We ran r²SCAN+rVV10 on a surface N atom (bonded to H and 2 Si; 0.3 Å below the adsorbate-free surface's top heavy atom) beside reacted hexafluoroacetylacetone (enol) (split into C5HF6O2 (on N and Si) and H (on N)) on bare β-Si3N4(0001) (coverage 0.67 per nm²) (remark: the surface is metastable, as it has a lower form; other products may be lower) and found that its r(N-H) is 1.01 Å, its length of the shortest nitrogen–silicon bond is 1.69 Å and its longest N-Si bond distance is 1.70 Å.